Computed values

rigid-ion Morse (force field) run on orthorhombic TiSi3O8 (space group #65), -2.4% biaxial (100) strain at constant perpendicular cell length finished: energy relative to the unstrained structure = 23.80 meV per atom, average of the two in-plane principal stresses (tension taken as positive) = -19.02 GPa
MACE-MPA-0 (machine-learned potential) run on tetragonal TiRuIrAl (space group #99), (110) biaxial strain, ε = +3.6% finished: energy relative to the unstrained structure = 43.45 meV per atom, average of the two in-plane principal stresses (tension taken as positive) = 12.34 GPa
DFT-LDA run on trigonal Ge2As2Te5 (space group #164), +1.6% biaxial (0001) strain at constant perpendicular cell length finished: energy relative to the unstrained structure = 4.941 meV per atom, average of the two in-plane principal stresses (tension taken as positive) = 2.062 GPa
MACE-MPA-0+D3(BJ) (machine-learned potential) run on tetragonal bismuthyl chloride (space group #129), +1.5% [110] uniaxial strain finished: energy relative to the unstrained structure = 1.692 meV per atom, uniaxial stress σ (positive in tension) = 1.960 GPa